Computed values

r2SCAN gives BaMo3N6 (space group No. 189) a mass density of 5.72 g/cm3, an energy above the convex hull of competing phases of 271 meV atom⁻¹, an E_coh of 5.14 eV atom⁻¹ and a Fermi-level density of states of 0.70 per eV per atom. r2SCAN+rVV10 predicts that Na2CdBr4 (space group No. 55) has a bulk modulus of 26 GPa.